First-principles data

r2SCAN+D3(BJ) gives Pt4S3Se5 (space group P3m1) (+2% biaxial strain in the (0001) plane) a volume of 19.9 Å³ per atom.